monoclinic VPd$_{3}$Pt$_{4}$ (C2/m) / r2SCAN+SOC / magnetocrystalline anisotropy coefficient 0.19 MJ/m³ / MCA energy 0.14 meV per magnetic atom
tetragonal Zr$_{2}$CoPdCu$_{2}$In$_{2}$ (P$\bar{4}$m2) / r2SCAN+SOC / magnetocrystalline anisotropy coefficient 0.019 MJ/m³ / MCA energy 0.015 meV per magnetic atom
tetragonal Nb$_{5}$Cr$_{4}$Mn (P4/mmm) / r2SCAN+SOC / magnetocrystalline anisotropy coefficient 0.18 MJ/m³ / MCA energy 0.041 meV per magnetic atom / μ₀H_a 1.9 T / magnetic hardness parameter √(K/(μ₀M_s²)) 2.03 / theoretical (BH)_max 11 kJ/m³
hexagonal TaCoIr (P6$_{3}$/mmc) / r2SCAN+SOC / magnetocrystalline anisotropy coefficient 1.79 MJ/m³ / MCA energy 0.46 meV per magnetic atom
Ta3VRu4 (Pmmm) / r2SCAN+SOC / magnetocrystalline anisotropy coefficient 0.055 MJ/m³ / MCA energy 0.042 meV per magnetic atom
rhombohedral Sc$_{4}$CoRh$_{2}$In (R$\bar{3}$m) / r2SCAN+SOC / magnetocrystalline anisotropy coefficient -0.13 MJ/m³ / MCA energy -0.12 meV per magnetic atom
tetragonal Mn$_{2}$Pd$_{9}$Sb (P4/mmm) / r2SCAN+SOC / magnetocrystalline anisotropy coefficient -0.12 MJ/m³ / MCA energy -0.071 meV per magnetic atom
BiMnF5 (C2/c) / r2SCAN+SOC / magnetocrystalline anisotropy coefficient 0.046 MJ/m³ / MCA energy 0.026 meV per magnetic atom
rhombohedral Na$_{4}$Sc$_{3}$CrSe$_{8}$ (R$\bar{3}$m) / r2SCAN+SOC / magnetocrystalline anisotropy coefficient 0.0030 MJ/m³ / MCA energy 0.0068 meV per magnetic atom
orthorhombic Mn$_{2}$Pt$_{5}$Zn (Pbam) / r2SCAN+SOC / magnetocrystalline anisotropy coefficient 0.79 MJ/m³ / MCA energy 0.29 meV per magnetic atom / μ₀H_a 2.2 T
tetragonal ZrCoPt$_{2}$ (P4/mmm) / r2SCAN+SOC / magnetocrystalline anisotropy coefficient 0.13 MJ/m³ / MCA energy 0.050 meV per magnetic atom
orthorhombic Cr$_{3}$Rh$_{3}$Ir$_{2}$ (Immm) / r2SCAN+SOC / magnetocrystalline anisotropy coefficient 11.5 MJ/m³ / MCA energy 2.6 meV per magnetic atom / μ₀H_a 140 T / magnetic hardness parameter √(K/(μ₀M_s²)) 18.78 / theoretical (BH)_max 8 kJ/m³
tetragonal LaCoCuGa$_{2}$ (P4/nmm) / r2SCAN+SOC / magnetocrystalline anisotropy coefficient -0.19 MJ/m³ / MCA energy -0.10 meV per magnetic atom
tetragonal CoPt$_{4}$ (I4/mmm) / r2SCAN+SOC / magnetocrystalline anisotropy coefficient -0.25 MJ/m³ / MCA energy -0.11 meV per magnetic atom
tetragonal FePd$_{5}$Cu$_{4}$ (P4/mmm) / r2SCAN+SOC / magnetocrystalline anisotropy coefficient 0.071 MJ/m³ / MCA energy 0.060 meV per magnetic atom / μ₀H_a 0.52 T / magnetic hardness parameter √(K/(μ₀M_s²)) 0.86 / theoretical (BH)_max 24 kJ/m³
Fe2TaGa (Fm-3m) / r2SCAN+SOC / magnetocrystalline anisotropy coefficient 2.33 MJ/m³ / MCA energy 0.39 meV per magnetic atom
Na2MnN2 (Ibam) / r2SCAN+SOC / magnetocrystalline anisotropy coefficient 0.029 MJ/m³ / MCA energy 0.012 meV per magnetic atom
orthorhombic MoCo$_{2}$Ir (Cmcm) / r2SCAN+SOC / magnetocrystalline anisotropy coefficient 4.16 MJ/m³ / MCA energy 0.65 meV per magnetic atom
orthorhombic Ti$_{5}$MnCo$_{6}$ (Cmmm) / r2SCAN+SOC / magnetocrystalline anisotropy coefficient 0.011 MJ/m³ / MCA energy 0.0016 meV per magnetic atom / μ₀H_a 0.044 T / magnetic hardness parameter √(K/(μ₀M_s²)) 0.18 / theoretical (BH)_max 21 kJ/m³
tetragonal Ti$_{2}$FeIr$_{2}$CuIn$_{2}$ (P$\bar{4}$m2) / r2SCAN+SOC / magnetocrystalline anisotropy coefficient 1.09 MJ/m³ / MCA energy 0.84 meV per magnetic atom
cubic La$_{3}$Co$_{4}$Ga$_{4}$ (I$\bar{4}$3m) / r2SCAN+SOC / magnetocrystalline anisotropy coefficient 0.11 MJ/m³ / MCA energy 0.035 meV per magnetic atom
monoclinic CoAuTe$_{4}$ (P2/m) / r2SCAN+SOC / magnetocrystalline anisotropy coefficient 0.018 MJ/m³ / MCA energy 0.017 meV per magnetic atom
tetragonal Ti$_{2}$Co$_{2}$Ag (P4/mbm) / r2SCAN+SOC / magnetocrystalline anisotropy coefficient 0.27 MJ/m³ / MCA energy 0.058 meV per magnetic atom
tetragonal FeNi$_{9}$Sb$_{2}$ (P4/mmm) / r2SCAN+SOC / magnetocrystalline anisotropy coefficient -0.38 MJ/m³ / MCA energy -0.057 meV per magnetic atom
monoclinic Ni$_{3}$Pd$_{2}$Cu (C2/m) / r2SCAN+SOC / magnetocrystalline anisotropy coefficient 0.058 MJ/m³ / MCA energy 0.0090 meV per magnetic atom
LaY2MgCo (P4/mmm) / r2SCAN+SOC / magnetocrystalline anisotropy coefficient -0.076 MJ/m³ / MCA energy -0.070 meV per magnetic atom
trigonal TlPbVCl$_{6}$ (P312) / r2SCAN+SOC / magnetocrystalline anisotropy coefficient -0.090 MJ/m³ / MCA energy -0.15 meV per magnetic atom
tetragonal ThCo$_{2}$Si$_{2}$ (I4/mmm) / r2SCAN+SOC / magnetocrystalline anisotropy coefficient -3.35 MJ/m³ / MCA energy -0.82 meV per magnetic atom
orthorhombic TiCrSi (Pnma) / r2SCAN+SOC / magnetocrystalline anisotropy coefficient 0.055 MJ/m³ / MCA energy 0.015 meV per magnetic atom
rhombohedral Sc$_{4}$CoNi$_{2}$Cu (R$\bar{3}$m) / r2SCAN+SOC / magnetocrystalline anisotropy coefficient -0.0066 MJ/m³ / MCA energy -0.0053 meV per magnetic atom
Ni8Ir2Ge (C2/m) / r2SCAN+SOC / magnetocrystalline anisotropy coefficient 1.34 MJ/m³ / MCA energy 0.11 meV per magnetic atom / μ₀H_a 7.8 T / magnetic hardness parameter √(K/(μ₀M_s²)) 3.00 / theoretical (BH)_max 37 kJ/m³
rhombohedral Nb$_{2}$Fe$_{3}$Ir (R$\bar{3}$m) / r2SCAN+SOC / magnetocrystalline anisotropy coefficient -0.84 MJ/m³ / MCA energy -0.15 meV per magnetic atom